First-principles data

[r2SCAN+rVV10] monoclinic ThAu2K2Te4 in No. 12: quadrupole coupling size (Au) = 409 MHz, highest NQR line (Au) = 206 MHz
[r2SCAN meta-GGA] tetragonal In2AuMg4 in No. 139: quadrupole coupling size (Au) = 192 MHz, highest NQR line (Au) = 96.2 MHz